DFT results

## gallium aluminum arsenide (GaAlAs2) (P3m1), Zn atom occupying an Al lattice site (ZnAl) (site 3 of 3), on 1 of 9 sublattice sites
DFT-PBE results
remark: doubtful: it includes the strain energy of another functional's geometry
ΔE_sub: 1.09 eV

## fcc Zr, neutral O interstitial (O_{i}), 27-atom simulation cell, with respect to the elemental phases
SevenNet-l3i5 (machine-learned potential) results
formation energy: -3.22 eV

## lanthanum manganese silicide (LaMn2Si2) (I4/mmm), (101) face, film thickness 3.7 Å
BLYP results
magnetic moment: 1.16 μB/atom

## intermetallic NbAl (P-6m2), (11-20) face, film thickness 10.3 Å
DFT-PBEsol results
remark: doubtful: it includes the strain energy of another functional's geometry
surface energy per unit area: 1.98 J/m^2